Computed values

- CoCu2 in No. 164: PET-OMat-S (machine-learned potential) volume 11.5 Å³ per atom
- L12 PdPt3: MACE-MPA-0 (machine-learned potential) shear modulus (Hill average) 57.51 GPa, Young's modulus (Hill average) 159.1 GPa, highest zone-centre vibration of the computed cell 191.7 cm⁻¹, energy of mixing from Pt and Pd in the Fm-3m structure -26.05 meV/atom, Poisson's ratio (Hill average) 0.383, longitudinal speed of sound in a polycrystal 4.056 km/s